{"formula": "Ca2PdGa3", "sg": "Cm, monoclinic", "xc": "r2SCAN", "density ρ [g/cc]": 5.30, "signed distance to the hull of all other phases (positive above) [meV atom⁻¹]": -7, "cohesive energy of the solid [eV atom⁻¹]": 3.49, "total density of states (TDOS) at E_F [per eV per atom]": 0.32}
{"formula": "GaAlN2", "sg": "P3m1", "xc": "r2SCAN", "cell volume per atom [Å³ per atom]": 11}
{"formula": "KSrVO4 (potassium strontium vanadate)", "sg": "Pnma, orthorhombic", "xc": "r2SCAN", "density ρ [g/cc]": 3.72, "signed distance to the hull of all other phases (positive above) [meV atom⁻¹]": -41, "cohesive energy of the solid [eV atom⁻¹]": 5.55}
{"formula": "TmHI2", "sg": "P63/mmc", "xc": "rev-vdW-DF2", "cell volume per atom [Å³ per atom]": 25}